1. Ta3InC (space group Cmcm, orthorhombic): PBEsol bulk modulus 194 GPa
2. LuScSe2BrCl (space group Pmm2): HSE06+D3 theoretical E_gap 2.53 eV
3. NbTa2C2 (space group R-3m, rhombohedral): PET-OMAD-S (machine-learned potential) bulk modulus 242 GPa
4. MgCN2 (space group P63/mmc, hexagonal), at 1.5 GPa: r²SCAN (remark: without LO-TO splitting) highest-frequency Γ mode without LO–TO splitting 2327 cm-1
5. FeSi2 (space group Fm-3m, cubic), (111)-plane biaxial strain: -1%: LDA lowest zone-center optical phonon frequency (negative if imaginary) 314.8 cm-1
6. BaSrAu4 (space group C2/m, monoclinic): HSE06 theoretical E_gap 0.00 eV
7. YZrSb (space group P4/nmm): PBEsol (remark: without LO-TO splitting) highest-frequency Γ mode without LO–TO splitting 235 cm-1
8. RaAuSeF (space group P4/nmm, tetragonal): r²SCAN average volume per atom 23.5 Å³/atom
9. Ba2Sr3Pd (space group Immm, orthorhombic), (001) in-plane biaxial strain of -2.4%, no out-of-plane cell relaxation: HSE06 (remark: without LO-TO splitting) highest-frequency Γ mode without LO–TO splitting 145 cm-1
10. SiPtO4 (space group I41md, tetragonal): PBEsol reciprocal of the direction-averaged inverse hole effective mass 1.586 m0
11. In3AsS3 (space group Cm, monoclinic), +3% uniaxial deformation along [001]: AM05 average volume per atom 29.1 Å³/atom
12. Hf3ZrO2S2 (space group P3m1, trigonal): r²SCAN E_f -1.89 eV atom⁻¹
13. VIr2Zn (space group P4/mmm, tetragonal): AM05 average volume per atom 13.5 Å³/atom
14. ZrPt5Sb (space group P4/mmm, tetragonal): PBEsol lowest zone-center optical phonon frequency (negative if imaginary) 81.49 cm-1, basal-plane resistivity due to electron-phonon scattering at 300 K 40.83 μΩ cm, ρph(300 K) along c 48.02 μΩ cm, λ 0.325, mean free path le of conduction electrons at 300 K 6.705 nm
15. KGeSb (space group R3m, rhombohedral): PBEsol on HSE06 bands + spin-orbit coupling direction-averaged μe at 300 K 829.9 cm²/Vs, μe in the basal plane at 300 K 1048 cm²/Vs, electron mobility parallel to c at 300 K 394.4 cm²/Vs, orientation-averaged mobility of holes at 300 K 235.8 cm²/Vs, μh (⊥ c, 300 K) 114.3 cm²/Vs, out-of-plane (c-axis) hole mobility at 300 K 478.9 cm²/Vs
16. HgZn5Se6 (space group C222, orthorhombic): r²SCAN CBM effective mass 0.10 m0